DFT results

Formula	Symmetry	System	Theory	Remark	Result
Mo5Si3 (pentamolybdenum trisilicide)	I4/mcm, no. 140	W5Si3-type structure, in tension along [001], other stresses relaxed	DFT (r2SCAN)	past the first instability in r2SCAN	tensile Cauchy stress σ at a strain of 10% 22.6 GPa; tensile Cauchy stress σ at a strain of 12.5% 24.7 GPa; tensile Cauchy stress σ at a strain of 15% 25.7 GPa; tensile Cauchy stress σ at a strain of 17.5% 26.6 GPa; tensile Cauchy stress σ at a strain of 20% 27.5 GPa; tensile Cauchy stress σ at a strain of 22.5% 28.0 GPa
CoAl	Pm-3m	in tension along [110], other stresses relaxed	RPBE	past the first instability in r2SCAN	tensile Cauchy stress σ at a strain of 12.5% 25.7 GPa; tensile Cauchy stress σ at a strain of 15% 28.3 GPa; tensile Cauchy stress σ at a strain of 17.5% 30.2 GPa; tensile Cauchy stress σ at a strain of 20% 31.5 GPa; tensile Cauchy stress σ at a strain of 22.5% 32.3 GPa; tensile Cauchy stress σ at a strain of 25% 32.6 GPa
Ru (ruthenium metal)	P6_3/mmc, no. 194	periodically ordered alloy containing 1 Re_Ru per 16 Ru lattice sites, neutral Ru15Re cell of symmetry P-6m2, in tension along [0001], other stresses relaxed	RPBE	-	tensile Cauchy stress σ at a strain of 1% 5.18 GPa; tensile Cauchy stress σ at a strain of 2.5% 12.5 GPa; tensile Cauchy stress σ at a strain of 5% 23.4 GPa; tensile Cauchy stress σ at a strain of 7.5% 32.5 GPa; tensile Cauchy stress σ at a strain of 8.8% 36.2 GPa; tensile Cauchy stress σ at a strain of 10% 39.6 GPa
BaTiO3	P4mm	tetragonal perovskite structure, in tension along [101], other stresses relaxed	DFT (r2SCAN)	in r2SCAN the structure is unstable, or nearly so, even before it's strained; past the peak, where the crystal may have given way	tensile Cauchy stress σ at a strain of 12.8% 7.10 GPa
Ge (germanium)	P6_3/mmc, no. 194	hexagonal-diamond structure, in tension along [10-10], other stresses relaxed	DFT (PBEsol)	-	tensile Cauchy stress σ at a strain of 22.5% 11.3 GPa
ZrN (zirconium mononitride)	Fm-3m, no. 225	in tension along [210], other stresses relaxed	DFT (PBEsol)	-	tensile Cauchy stress σ at a strain of 1% 3.95 GPa; tensile Cauchy stress σ at a strain of 2.5% 9.49 GPa; tensile Cauchy stress σ at a strain of 5% 17.6 GPa; tensile Cauchy stress σ at a strain of 7.5% 24.1 GPa; tensile Cauchy stress σ at a strain of 10% 29.1 GPa; tensile Cauchy stress σ at a strain of 12.5% 32.3 GPa
Al3Sc (scandium trialuminide)	Pm-3m, no. 221	L12 structure, in uniaxial strain normal to (100), lateral lattice held	DFT (PBEsol)	past the first instability in r2SCAN	tensile Cauchy stress σ at a strain of 15% 15.6 GPa; tensile Cauchy stress σ at a strain of 18% 16.4 GPa; tensile Cauchy stress σ at a strain of 21% 17.1 GPa; tensile Cauchy stress σ at a strain of 24% 17.8 GPa; tensile Cauchy stress σ at a strain of 27% 18.3 GPa; tensile Cauchy stress σ at a strain of 30% 18.4 GPa
CdTe (cadmium telluride)	F-43m, no. 216	in uniaxial strain normal to (110), lateral lattice held	RPBE	past the first instability in r2SCAN	tensile Cauchy stress σ at a strain of 18% 4.75 GPa; tensile Cauchy stress σ at a strain of 21% 4.71 GPa; tensile Cauchy stress σ at a strain of 24% 4.52 GPa
MgAl2O4	Fd-3m	spinel structure, in tension along [110], other stresses relaxed	DFT (r2SCAN)	-	tensile Cauchy stress σ at a strain of 1% 2.81 GPa; tensile Cauchy stress σ at a strain of 2.5% 6.72 GPa; tensile Cauchy stress σ at a strain of 5% 12.6 GPa; tensile Cauchy stress σ at a strain of 7.5% 17.3 GPa; tensile Cauchy stress σ at a strain of 10% 21.0 GPa; tensile Cauchy stress σ at a strain of 12.5% 23.5 GPa
WC (tungsten carbide)	P-6m2, no. 187	WC-type structure, in tension along [0001], other stresses relaxed	DFT (PBEsol)	past the first instability in r2SCAN	tensile Cauchy stress σ at a strain of 15% 91.4 GPa; tensile Cauchy stress σ at a strain of 17.5% 99.0 GPa; tensile Cauchy stress σ at a strain of 20% 104.1 GPa; tensile Cauchy stress σ at a strain of 22.5% 107.0 GPa; tensile Cauchy stress σ at a strain of 25% 108.6 GPa; tensile Cauchy stress σ at a strain of 27.5% 109.5 GPa
Ge3N4	P63/m	β-Si3N4-type structure, in tension along [2-1-10], other stresses relaxed	RPBE	-	tensile Cauchy stress σ at a strain of 1% 2.06 GPa; tensile Cauchy stress σ at a strain of 2.5% 5.15 GPa; tensile Cauchy stress σ at a strain of 5% 10.4 GPa; tensile Cauchy stress σ at a strain of 7.5% 15.5 GPa; tensile Cauchy stress σ at a strain of 10% 20.4 GPa; tensile Cauchy stress σ at a strain of 12.5% 24.7 GPa
PtAl2 (platinum dialuminide)	Fm-3m, no. 225	fluorite-type structure, in uniaxial strain normal to (110), lateral lattice held	DFT (r2SCAN)	past the first instability in r2SCAN	tensile Cauchy stress σ at a strain of 18% 24.9 GPa; tensile Cauchy stress σ at a strain of 21% 25.9 GPa; tensile Cauchy stress σ at a strain of 24% 25.9 GPa; tensile Cauchy stress σ at a strain of 27% 25.3 GPa
Mo (molybdenum)	Im-3m, no. 229	periodically ordered alloy containing 1 Au_Mo per 16 Mo lattice sites, neutral Mo15Au cell of symmetry Pm-3m, in tension along [100], other stresses relaxed	DFT (r2SCAN)	-	tensile Cauchy stress σ at a strain of 12.5% 21.7 GPa; tensile Cauchy stress σ at a strain of 15% 20.6 GPa
NiGe	Pnma	MnP-type structure, axes b < a < c, in tension along [100], other stresses relaxed	RPBE	-	tensile Cauchy stress σ at a strain of 15% 7.95 GPa; tensile Cauchy stress σ at a strain of 17.5% 9.18 GPa; tensile Cauchy stress σ at a strain of 20% 10.0 GPa; tensile Cauchy stress σ at a strain of 22.5% 10.7 GPa; tensile Cauchy stress σ at a strain of 25% 10.8 GPa; tensile Cauchy stress σ at a strain of 26.2% 10.6 GPa
SnO (stannous oxide)	P4/nmm, no. 129	litharge structure, in tension along [001], other stresses relaxed	rev-vdW-DF2	-	tensile Cauchy stress σ at a strain of 10% 1.55 GPa; tensile Cauchy stress σ at a strain of 12.5% 1.66 GPa; tensile Cauchy stress σ at a strain of 15% 1.67 GPa; tensile Cauchy stress σ at a strain of 17.5% 1.66 GPa; tensile Cauchy stress σ at a strain of 20% 1.63 GPa
Cu (copper)	Fm-3m, no. 225	periodically ordered alloy containing 1 Zr_Cu per 16 Cu lattice sites, neutral Cu15Zr cell of symmetry Fmmm, in tension along [110], other stresses relaxed	DFT (r2SCAN)	-	tensile Cauchy stress σ at a strain of 1% 1.08 GPa; tensile Cauchy stress σ at a strain of 2.5% 2.32 GPa; tensile Cauchy stress σ at a strain of 3.8% 3.03 GPa; tensile Cauchy stress σ at a strain of 4.4% 3.22 GPa; tensile Cauchy stress σ at a strain of 5% 3.41 GPa; tensile Cauchy stress σ at a strain of 6.2% 3.44 GPa